α-cristobalite SiO2(101) slab with single (Q3) silanols at a coverage of 4.9 nm⁻², Cl atom (in Cl5Si2; bonded to Si; one of 5 alike) of the adsorbed product of the step O-H* + Si2Cl6 → O-Si(SiCl3)Cl2* + HCl (SiCl3 = trichlorosilyl), coverage = 0.61/nm2 / PBEsol ΔSCF on r2SCAN+rVV10 geometries (remark: its lab check passed, but had no case like this; the product may have lower forms) / core-level Cl 2p3/2 binding energy (from the vacuum level of the adsorbate-free surface, calibrated to one measured line) 205.97 eV
bare (-111) surface of monoclinic HfO2, Cl atom (bonded to Hf of the surface) of reacted HCl (split into Cl (on Hf) and H (on O)), coverage = 0.76/nm2 / r2SCAN ΔSCF on r2SCAN+rVV10 geometries (remark: its lab check passed, but had no case like this; other products may be lower) / core-level Cl 2p3/2 binding energy (from the vacuum level of the adsorbate-free surface, calibrated to one measured line) 203.41 eV
clean Ru(0001), Cl atom (bonded to Mo, and to Ru of the surface; one of 2 alike) of intact adsorbed MoCl5, coverage = 0.99/nm2 / PBEsol ΔSCF on r2SCAN+rVV10 geometries (remark: its lab check passed, but had no case like this) / core-level Cl 2p3/2 binding energy (from the Fermi level, calibrated to one measured line) 198.73 eV
bare α-Al2O3(0001), Cl atom (bonded to Al of the surface) of reacted Si2Cl6 (split into Cl5Si2 (on Al and O) and Cl (on Al)), coverage 0.73 per nm² / r2SCAN ΔSCF on r2SCAN+rVV10 geometries (remark: its lab check passed, but had no case like this; other products may be lower) / core-level Cl 2p3/2 binding energy (from the vacuum level of the adsorbate-free surface, calibrated to one measured line) 203.63 eV